formula; symmetry; functional; result
trigonal Mn2CaAs2; P-3m1, trigonal; DFT-r2SCAN; "DOS effective mass m_d* of the conduction band 2.9 m_0; effective density of states for electrons at T = 300 K 1.3e+20 cm⁻³; CB1–CB2 separation within the CBM spin channel 0.83 eV; hole mass 0.46 m_0; effective hole mass for density of states calculations 0.88 m_0; valence-band effective DOS at 300 K 2.1e+19 cm⁻³"
cubic CaFeCmHfO6; F-43m, cubic; r²SCAN+U; "DOS effective mass m_d* of the conduction band 39 m_0; effective density of states for electrons at T = 300 K 6e+21 cm⁻³; CB1–CB2 separation within the CBM spin channel 0.01 eV; hole mass 1.7 m_0; effective hole mass for density of states calculations 5.3 m_0; valence-band effective DOS at 300 K 3e+20 cm⁻³"
Li2PbCdF8; Cmmm; DFT-r2SCAN; "DOS effective mass m_d* of the conduction band 0.98 m_0; effective density of states for electrons at T = 300 K 2.4e+19 cm⁻³; gap to the next-higher conduction band 3.66 eV; hole mass 2.4 m_0; effective hole mass for density of states calculations 13 m_0; valence-band effective DOS at 300 K 1.2e+21 cm⁻³"
orthorhombic Zn3HgSe4; Pmn2_1, orthorhombic; r²SCAN+rVV10; "DOS effective mass m_d* of the conduction band 0.10 m_0; effective density of states for electrons at T = 300 K 8.1e+17 cm⁻³; gap to the next-higher conduction band 0.95 eV; hole mass 0.84 m_0; effective hole mass for density of states calculations 1.0 m_0; valence-band effective DOS at 300 K 2.6e+19 cm⁻³"
hexagonal Cr3CsS3; P6_3/m, hexagonal; DFT-r2SCAN; "DOS effective mass m_d* of the conduction band 3.9 m_0; effective density of states for electrons at T = 300 K 2e+20 cm⁻³; CB1–CB2 separation within the CBM spin channel 0.01 eV; hole mass 9.2 m_0; effective hole mass for density of states calculations 12 m_0; valence-band effective DOS at 300 K 1.1e+21 cm⁻³"
monoclinic Ga4Y2Sr6O15; C2, monoclinic; DFT-r2SCAN; "DOS effective mass m_d* of the conduction band 0.42 m_0; effective density of states for electrons at T = 300 K 6.9e+18 cm⁻³; gap to the next-higher conduction band 1.25 eV; hole mass 13 m_0; effective hole mass for density of states calculations 9.4 m_0; valence-band effective DOS at 300 K 7.2e+20 cm⁻³"
tetragonal Au2MgF12; P-4m2, tetragonal; r²SCAN+rVV10; "DOS effective mass m_d* of the conduction band 2.8 m_0; effective density of states for electrons at T = 300 K 1.2e+20 cm⁻³; gap to the next-higher conduction band 0.00 eV; hole mass 4.5 m_0; effective hole mass for density of states calculations 8.6 m_0; valence-band effective DOS at 300 K 6.3e+20 cm⁻³"
rhombohedral gallium(III) selenate; R-3, rhombohedral; DFT-r2SCAN; "DOS effective mass m_d* of the conduction band 0.52 m_0; effective density of states for electrons at T = 300 K 9.4e+18 cm⁻³; gap to the next-higher conduction band 1.72 eV; hole mass 11 m_0; effective hole mass for density of states calculations 16 m_0; valence-band effective DOS at 300 K 1.6e+21 cm⁻³"